First-principles data

## AlMn2Mo, (110) film, thickness ≈ 8 Å, Ga substituted for the outermost Al
DFT (LDA) results
calculated E_g: 0.00 eV

## (010)-oriented orthorhombic Ga2Zr surface [Cmmm], t_film = 19.2 Å
AM05 results
calculated E_g: 0.00 eV

## (110)-oriented tetragonal LaMg4Ba3 surface [P4/mmm], t_film = 14.6 Å
DFT-PBEsol results
calculated E_g: 0.00 eV

## hexagonal CuNb6As2 [P-62m]
hybrid DFT (HSE06) results
calculated E_g: 0.00 eV

## hexagonal InNi2Co2Sb [P-6m2]
DFT (r2SCAN) results
remark: not the ground state
calculated E_g: 0.00 eV

## triclinic ordered Sr0.25Ca1.75Ni [P1]
hybrid DFT (HSE06) results
calculated E_g: 0.00 eV

## LuCoO3 perovskite [Pnma], (100) surface, 8.1 Å film
hybrid DFT (HSE06) results
calculated E_g: 2.69 eV

## monoclinic W4Mo2TaNb2 [C2/m]
hybrid DFT (HSE06) results
calculated E_g: 0.00 eV